H3 La1 (space group P6₃/mmc) / DFT (PBEsol) / volume: 11.9 Å^3/atom
Al2 Y3 (space group P4/mbm), neutral Y monovacancy (V_{Y}) (4-fold site), 30-atom host supercell, Al-rich regime / PET-OMAD-S (machine-learned potential) (remark: doubtful: it relaxed to a cell whose proportions differ from the given one's by over 8%) / formation enthalpy: 1.14 eV
In2 Pd9 Sb1 (space group P4/mmm), neutral In on the Pd site (In_{Pd}) (site 4 of 4), vs. pure elements, 24 atoms/cell / DFT (LDA) (remark: doubtful: it includes the strain energy of another functional's geometry) / formation enthalpy: -0.63 eV
Ge1 Mn1 Rh1 Ti1 (space group F4̄3m) / PET-OMat-S (machine-learned potential) / Hill-averaged shear modulus GH: 103.1 GPa / isotropic Young's modulus in the Voigt–Reuss–Hill (VRH) scheme: 262.1 GPa / elastic stiffness coefficient c11: 339.1 GPa / elastic stiffness coefficient c12: 116.8 GPa / elastic stiffness coefficient c44: 98.07 GPa / ν_VRH: 0.271
MgO (space group Fm-3m), Na substituting for Mg, 1 in 16 / hybrid DFT (HSE06) / energy of substitution: 5.76 eV
Hf₂AlN MAX phase (space group P6₃/mmc), neutral Al on the Hf site (Al_{Hf}), 32-atom simulation cell / hybrid DFT (HSE06) / electronic DOS in a window of about ±0.4 eV centered on the Fermi energy: 0.270 states/eV per atom
Rb2FeSe2O6 (space group R-3m), neutral O interstitial, 44-atom cell / vdW-DF-cx / total spin magnetic moment of the cell: 18 μB / largest atomic spin magnetic moment: 3.861 μB
Fe13Ge3 (space group Pm-3m) / DFT (r2SCAN) / electronic DOS in a window of about ±0.4 eV centered on the Fermi energy: 0.643 states/eV per atom / spin polarization near EF: -43.52 % / largest atomic spin magnetic moment: 2.873 μB
Cs1 La2 O4 Rb1 (space group P6̄m2), neutral Cs monovacancy (V_{Cs}), 32-atom simulation cell / r2SCAN+D4 / total spin magnetic moment of the cell: 1 μB / largest atomic spin magnetic moment: 0.084 μB
F1 Se1 Y1(112̄0) slab (space group P6₃/mmc), 5.9 Å thin film / r2SCAN+SOC / E_vac − E_VBM: 5.89 eV
C1 Ge3 Sn2(112̄0) slab (space group P3m1), 7.9 Å thin film / DFT (PBEsol) / surface energy: 0.73 J/m^2
Ba2LaNbO6 (space group C2/m), As substituting for O (5-fold site), 1 in 24 / r2SCAN+rVV10 / calculated largest gap near EF: 1.311 eV / calculated HOMO-LUMO energy gap ΔEHL: 0.797 eV